Calculated properties

Compound & Symmetry & System & Method & Result \\
\hline
orthorhombic W-Ru-Co-Cu compound W$_{4}$Ru$_{2}$CoCu & No. 38 & ε_[001] = -2%, uniaxial & DFT-r2SCAN & longest center-to-vertex distance in the Ru coordination polyhedron 2.766 Å; ⟨ε$_{⊥}$⟩ 0.645 % \\
TiWRu3Co2Ni & I212121 & - & DFT-r2SCAN & longest center-to-vertex distance in the Ru coordination polyhedron 2.690 Å \\
orthorhombic ruthenium tungsten oxide (RuWO$_{5}$) & No. 38 & - & DFT-r2SCAN & longest center-to-vertex distance in the Ru coordination polyhedron 2.110 Å \\
orthorhombic W-Ru compound WRu$_{3}$ & No. 44 & - & DFT-r2SCAN & longest center-to-vertex distance in the Ru coordination polyhedron 2.762 Å \\